Calculated properties

K5PtAuO2 (P4/mmm) by AM05 => bulk modulus 29 GPa
Ba6NiMn (P-31c) by r2SCAN meta-GGA (remark: not the ground state) => bulk modulus 11 GPa
AgBr₅ClCs₂Si (I4mm) by r2SCAN meta-GGA => bulk modulus 26 GPa
C26H8I2F14N2O4 (P-1) by SevenNet-l3i5+D3(BJ) (machine-learned potential) => bulk modulus 11 GPa
CdCsFeH₆Rb (P3m1), same cell size and shape as CsRbMgFeH₆ by HSE06 hybrid DFT => bulk modulus 29 GPa
Ti3Rh (Cmcm) by r2SCAN meta-GGA => bulk modulus 153 GPa
Al₃Ni₂ (P-3m1), same cell size and shape as Rh₂Al₃ by HSE06 hybrid DFT => bulk modulus 82 GPa
FeIr₂Nb (P4/mmm) by MACE-MPA-0 (machine-learned potential) => bulk modulus 278 GPa